formula & case & functional & remark & result \\
\hline
H-covered Si(110) & reaction GeH4(g) + H* → GeH3* + H2(g) (exchange with a surface group; the molecule's Ge atom gives one of its own H atoms to the leaving group, and takes the surface's) at a surface Si atom, 1.25 nm² cell & transition-state theory on rev-vdW-DF2//r2SCAN+rVV10 & not checked against measurements & log10 of the rate of crossing the barrier in s⁻¹ (from the gas at 1 Torr, per free site, 400 °C) -8.1; log10 of the rate of crossing the barrier in s⁻¹ (from the gas at 1 Torr, per free site, 600 °C) -4.9; log10 of the rate of crossing the barrier in s⁻¹ (from the gas at 1 Torr, per free site, 800 °C) -2.9; log10 of the rate of crossing the barrier in s⁻¹ (from the gas at 1 Torr, per free site, 1000 °C) -1.5 \\
α-quartz SiO2(0001) with 9.7 geminal silanols per nm² & etch step (*O)2SiF2 + HBr(g) → (*O)SiBrF2 + *OH (HBr breaking the Si-O back bond), 1.44 nm² cell & transition-state theory on r2SCAN+rVV10 & this method missed its lab check on barriers & log10 of the rate of crossing the barrier in s⁻¹ (from the gas at 1 Torr, per free site, 25 °C) -21.9; log10 of the rate of crossing the barrier in s⁻¹ (from the gas at 1 Torr, per free site, 250 °C) -11.8; log10 of the rate of crossing the barrier in s⁻¹ (from the gas at 1 Torr, per free site, 600 °C) -6.4; log10 of the rate constant of crossing the barrier in s⁻¹ (from the adsorbed state, 25 °C) -20.1; log10 of the rate constant of crossing the barrier in s⁻¹ (from the adsorbed state, 250 °C) -6.5; log10 of the rate constant of crossing the barrier in s⁻¹ (from the adsorbed state, 600 °C) 0.7 \\
Si$_{0.5}$Ge$_{0.5}$(100) 2×1 with a single H bonded to each dimer atom & etch step (*Si)2(*SiH)GeH + H2O(g) → (*Si)2GeH(OH) + *SiH2 (H2O breaking the Ge-Si dimer bond), reactant-state bonds at one Ge centre: r(Ge–H) = 1.54 Å, r(Ge–Si) = 2.40/2.41/2.44 Å, cell area = 1.22 nm² & transition-state theory on r2SCAN+rVV10 & this method missed its lab check on barriers; one random arrangement of the alloy & log10 of the rate of crossing the barrier in s⁻¹ (from the gas at 1 Torr, per free site, 25 °C) -20.1; log10 of the rate of crossing the barrier in s⁻¹ (from the gas at 1 Torr, per free site, 250 °C) -10.2; log10 of the rate of crossing the barrier in s⁻¹ (from the gas at 1 Torr, per free site, 600 °C) -4.8; log10 of the rate constant of crossing the barrier in s⁻¹ (from the adsorbed state, 25 °C) -14.5; log10 of the rate constant of crossing the barrier in s⁻¹ (from the adsorbed state, 250 °C) -3.2 \\
H-terminated Ge(110) except at the reaction site & reaction SiH3Cl(g) → SiH3* + Cl* (dissociative adsorption) at two bonded surface atoms (bare Ge and bare Ge), 1.36 nm² slab cell & transition-state theory on HSE06-D3(BJ)//r2SCAN+rVV10 & r2SCAN+rVV10 missed its lab check on barriers & log10 of the rate of crossing the barrier in s⁻¹ (from the gas at 1 Torr, per free site, 300 °C) 1.1; log10 of the rate of crossing the barrier in s⁻¹ (from the gas at 1 Torr, per free site, 400 °C) 1.2; log10 of the rate of crossing the barrier in s⁻¹ (from the gas at 1 Torr, per free site, 500 °C) 1.3; log10 of the rate constant of crossing the barrier in s⁻¹ (from the adsorbed state, 300 °C) 7.3; log10 of the rate constant of crossing the barrier in s⁻¹ (from the adsorbed state, 400 °C) 7.9; log10 of the rate constant of crossing the barrier in s⁻¹ (from the adsorbed state, 500 °C) 8.4 \\
β-Si$_3$N$_4$(0001) (Cl: 6.0 nm⁻², NH: 6.0 nm⁻²) & etch step (*N)2(*NH)SiCl + H2O(g) → (*N)2(*NH)Si(OH) + HCl(g) (H2O replacing Cl), periodic slab with a lateral area of 1.50 nm² & transition-state theory on r2SCAN+rVV10 & this method missed its lab check on barriers & log10 of the rate of crossing the barrier in s⁻¹ (from the gas at 1 Torr, per free site, 25 °C) -18.4; log10 of the rate of crossing the barrier in s⁻¹ (from the gas at 1 Torr, per free site, 250 °C) -9.8; log10 of the rate of crossing the barrier in s⁻¹ (from the gas at 1 Torr, per free site, 600 °C) -5.1; log10 of the rate constant of crossing the barrier in s⁻¹ (from the adsorbed state, 25 °C) -12.3 \\
H-covered 4H-SiC(000-1) & reaction SiH4(g) + H* → SiH3* + H2(g) (exchange with a surface group; the molecule's Si atom gives one of its own H atoms to the leaving group, and takes the surface's) at a surface C atom, 0.98 nm² cell & transition-state theory on r2SCAN+rVV10 & not checked against measurements; a higher saddle may lie on the way; an unconfirmed saddle & log10 of the rate of crossing the barrier in s⁻¹ (from the gas at 1 Torr, per free site, 1100 °C) -1.3; log10 of the rate of crossing the barrier in s⁻¹ (from the gas at 1 Torr, per free site, 1350 °C) 0.4; log10 of the rate of crossing the barrier in s⁻¹ (from the gas at 1 Torr, per free site, 1600 °C) 1.6 \\